Computed values

Q: What does r²SCAN on r²SCAN+rVV10 geometries give for a surface Zr atom (bonded to 6 O, and to N of the adsorbate; 1.5 Å below the adsorbate-free surface's top heavy atom; one of 2 alike) beside the adsorbed product of the step O-Zr(C5H5)(NMe2)2* + O3 → O-Zr(NMe2)2(C5H5O3)* (earlier: ZrCp(NMe2)3 binds at O-H and loses NMe2 as HNMe2) on hydroxylated monoclinic ZrO2(-111), with 4.5 bridging OH per nm² (coverage 0.75 per nm²) (remark: the product may have lower forms)?
A: The Bader charge of Zr (ground state) is 2.65 e, the Bader charge of Zr (with the core hole, counting its charge) is 2.67 e and the range of the initial-state Zr 3d5/2 shifts over the like atoms (highest less lowest) is 0.30 eV.

Task: estimate the r²SCAN on r²SCAN+rVV10 geometries result for a Zr atom (in C12H33N4Zr; bonded to 4 N, and to O of the surface) of reacted Zr(NEtMe)4 (turned into C12H33N4Zr (with H from the slab, on O)) on α-SiO2(0001) (quartz) with 9.7 geminal Si–OH groups per nm² (adsorption density 0.70 nm⁻²) (remark: other products may be lower).
Answer: Bader charge of Zr (ground state) 2.39 e, Bader charge of Zr (with the core hole, counting its charge) 2.31 e and adsorbate's gain of Bader electrons with the core hole (which overstates the charge transfer) 0.12

Q: What does r2SCAN meta-GGA give for the N_{i} defect in ordered Hf0.5Zr0.5O2 (Pc) (polar orthorhombic phase, alternating Hf/Zr (001) layers, charge state +3)?
A: The Bader charge of Zr (one atom 3.1 Å from the defect's centre) is 2.66 e, the Bader charge of O (one atom 3.3 Å from the defect's centre) is -1.31 e, the Bader charge of O (mean over 2 atoms 3.4 Å from the defect's centre) is -1.33 e, the Bader charge of Zr (one atom 3.4 Å from the defect's centre) is 2.68 e, the Bader charge of Hf (one atom 3.4 Å from the defect's centre) is 2.67 e and the Bader charge of O (one atom 3.7 Å from the defect's centre) is -1.32 e.